Simulation summary

Task: estimate the HSE06 result for TiMnLaCaO6 in #7.
Answer: theoretical band gap 1.82 eV

Task: estimate the HSE06 result for C13H10N4O in P-1.
Answer: theoretical band gap 4.03 eV